DFT results

Within revTPSS, Cs3Mg3BrCl8 (space group Cm, monoclinic) (remark: doubtful: it includes the strain energy of another functional's geometry) is found to have an enthalpy of formation of -2.01 eV atom⁻¹.